formula & symmetry & theory & energy of mixing from Ge6TeSe5 and Ge6TeS5 in the Cm structure [meV/atom] \\
\hline
Ge₆TeSeS₄ & Cm & rev-vdW-DF2 & 1.449 \\